First-principles data

When aqueous [Hf(C4H3O6)(H2O)5]⁺ (dodecahedral, singlet, ligand bound by 1 alcohol O and 2 carboxyl O, protonated at alcohol O; ligand, in any protonation state: L-tartrate) is calculated with B3LYP-D4/C-PCM with no outer waters, the highest harmonic wavenumber is 3828 cm-1. We ran r²SCAN on Na-doped CdTe (F-43m, 9.0×10²⁰ cm⁻³, 6.25% of Cd sites substituted) (periodic array of neutral dopants, at the undoped r2SCAN+rVV10 lattice) (remark: not checked against measurements) and found that its mean linear lattice strain if the cell were freed is 0.184 %, its linear lattice strain per dopant density is 2.04 Å³ and its calculated change in the band gap from the dopants' lattice strain alone is -0.018 eV. We ran HSE06 on the V_O+H complex in a-GaZnO with Ga:Zn = 5:1 (24 sampled sites that can trap electrons, Fermi level at the conduction band minimum) (remark: a learned potential made the glass; not checked against measurements) and found that its share of sites whose stable charge is -1 is 38 %. When an isolated Ni adatom on strained Cu(100) (in-plane εxx = εyy = −3%) is calculated with r²SCAN+rVV10, the energy change on exchange with a surface atom is -0.458 eV. We ran LAK ΔSCF on r²SCAN geometries on an O atom (neighbours Ga at 1.91 Å (which has 5 O), Zn at 2.01 Å (5 O), Zn at 2.06 Å (4 O), Zn at 2.07 Å (4 O); 2.72 Å from the defect) at an O vacancy (charge 0; the missing O was bonded to 2 Ga and 1 Zn; nearest metals Ga at 1.5 Å, Ga at 1.6 Å, Zn at 2.3 Å, Zn at 3.3 Å and Ga at 3.6 Å) in non-crystalline Ga-Zn oxide of metal composition Ga:Zn = 1:1 (remark: not checked against measurements; a learned potential made the glass) and found that its core-level O 1s binding-energy shift (relative to its element's mean in the defect-free film) is -0.47 eV. We ran optB86b-vdW on r²SCAN geometries on antimony replacing carbon in cubic NbC (niobium carbide) (space group Fm-3m) (remark: not checked against measurements) and found that its solution energy (against bulk Sb and diamond) is 6.95 eV. When an As dangling bond (backed by two Ga and one As) with O in place of the As near the interface of Al2O3 on As-terminated GaAs(001) (1.2 Å into the GaAs from interface 2, the lower As-terminated (001) face of GaAs against Al2O3) is calculated with r²SCAN (remark: one site in one model; the defect moves or rebonds away from this site; the same calculation in HSE06 missed its lab check), the transition level above valence band of GaAs (+1/-1) is 0.00 eV. We ran r²SCAN on platinum replacing titanium in rutile (titanium dioxide) (net spin 2 μB at charge +2 and 1 μB at charge +1) (remark: the spin is unsure; depends on the cell's size; such energies were too low in their lab check) and found that its vertical emission energy if radiative (electron capture at charge +2) is 1.58 eV. When iron replacing silicon in zircon-type ZrSiO4 is calculated with HSE06, the distance from the Fe atom to its nearest neighbour, O (charge -1) is 1.81 Å, the displacement of the Fe atom from the lattice site (charge -1) is 0.00 Å, the distance from the Fe atom to its nearest neighbour, O (charge -2) is 1.88 Å and the displacement of the Fe atom from the lattice site (charge -2) is 0.00 Å. When chromium diffusion by exchange with a vacancy in orthorhombic MoN (molybdenum mononitride) (space group Pnma) (on Mo's site, paired with a vacancy of Mo, axes b < c < a) is calculated with PBEsol on r²SCAN geometries (remark: not checked against measurements; the perfect host can distort, which makes this less sure; activation energies built on it missed their lab check), the migration barrier (along [010]) is 2.54 eV, the upper bound on the migration barrier (within the (100) plane) is 2.88 eV, the upper bound on the migration barrier (in all three dimensions) is 3.32 eV and the top of the highest hop in which the guest moves (above the lowest guest-vacancy pair) is 2.05 eV. When the aqueous cleavage of the Ti-O bond of Ti(OH)3-OTi(OH)3 (a cluster model of TiO2) by H2PO4⁻ (3 further explicit waters, etchant at 1 mol/L, a path on which the metal first binds the new group) is calculated with PBE0-D3(BJ)/SMD//B3LYP-D4 (remark: this method missed its lab check; the change with temperature is unreliable; the metal has fewer neighbors than in many solids, so may react far more easily than its film; the metal may hold too few waters; ωB97M-V's barriers on metals are below measured ones; forms with a further bridge, which can be much lower, were left out), the log10 of the Eyring rate per bond in s⁻¹ (80 °C, 1 mol/L of etchant) is 3.4 and the log10 of the Eyring rate per bond in s⁻¹ (160 °C, 1 mol/L of etchant) is 5.2. We ran PBEsol ΔSCF on r²SCAN+rVV10 geometries on a W atom (bonded to O and 4 Cl, and to 2 Ir of the surface) of intact adsorbed WOCl4 on bare Ir(111) (coverage 0.98 per nm²) (remark: its lab check passed, but had no case like this; partly dissociated, with a bond stretched by over 18%; its calibration, in a metal, may not carry over; at best metastable, as a reacted form is lower; less sure for a transition metal in a compound) and found that its core-level W 4f7/2 binding energy (from the Fermi level, calibrated to one measured line) is 32.84 eV.